diamond cubic Si, Na interstitial, charge +1, atom: Si with 4 Si at 2.32 to 2.44 Å and 1 Na at 2.50 Å, 2.5 Å from the defect; PBEsol ΔSCF on r2SCAN geometries (remark: such values missed their lab check; one k-point can split like atoms by about 0.3 eV; the frozen core may make Si's shifts 10 to 20% too large); Si 2p XPS chemical shift relative to the defect-free host: 0.48 eV